Cr2Ge2O7 (C2/m); PBE+U; volume per atom 11.9 Å³ per atom
CsSrCl3 (Cm), +0.75% uniaxial strain along [100]; PBEsol; CBM effective mass 0.41 mₑ
PbSiO4 (I-4); PET-MAD-S 1.6 (machine-learned potential); volume per atom 17.9 Å³ per atom
RhCo3 (Cmmm), biaxial ε∥ = -0.8%, (010) plane; PBEsol; magnetic moment per atom 1.44 μB/atom
thorium monosilicide (ThSi) (P63/mmc); PBEsol; near-Fermi-level density of states (DOS, window half-width ≈ 0.2 eV) 0.408 states/eV per atom; average Fermi velocity 2.698 10⁵ m/s
marcasite-type RuP2 (Pnnm), +3% uniaxial strain along [100]; MACE-MPA-0+D3(BJ) (machine-learned potential); strain energy 9.938 meV atom⁻¹; uniaxial stress σ (positive in tension) 7.484 GPa
MnCoF4 (Cmm2), +1.6% [010] uniaxial strain, lateral dimensions fixed; PBE; maximum spin magnetic moment on a single atom 4.550 μB; strain energy 1.094 meV atom⁻¹; uniaxial stress σ (positive in tension) 2.390 GPa
Zr4MgGeC2 (P-6m2); PW91; near-Fermi-level density of states (DOS, window half-width ≈ 0.2 eV) 0.580 states/eV per atom
AuAg2 (P-3m1); PET-OMAD-S (machine-learned potential); lowest zone-center optical phonon frequency (negative if imaginary) 58.99 cm-1
ordered GeS0.4Se0.4Te0.2 (R-3m); PET-OMat-S (machine-learned potential); ΔEf -0.16 eV atom⁻¹
PtNiSi4 (R-3m); PET-OMat-S (machine-learned potential); ΔEf -0.36 eV atom⁻¹
ordered MgSe0.4Te0.6 (C2/m); HSE03; calculated minimum direct band gap 1.454 eV